DFT-r2SCAN predicts that Mo2S3 (space group P21/m) (+2.25% biaxial strain in the (001) plane) (remark: doubtful: the average over energy may be far from the value at the Fermi level itself, and can even change the other way) has an electronic DOS in a window of about ±0.2 eV centered on the Fermi energy of 0.399 states/eV per atom.